First-principles data

Task: estimate the rev-vdW-DF2 result for a layer of atomic N on the stepped Ru(10-15) surface (4.9 N atoms/nm²) (remark: this method missed its lab check on pure metals).
Answer: mean adsorption energy per N atom, N taken from gaseous NH₃ minus 3/2 H₂, negative if exothermic -0.12 eV